Simulation summary

Calculations on SnZnSe (#156) with PET-MAD-S 1.6 (machine-learned potential) yield an enthalpy of formation of -0.17 eV atom⁻¹. With PBEsol, we obtain for Zn<sub>2</sub>Ba<sub>4</sub>PNAs<sub>2</sub> (#6) (-0.5% (001) biaxial strain) a V/N of 27.6 Å³/atom.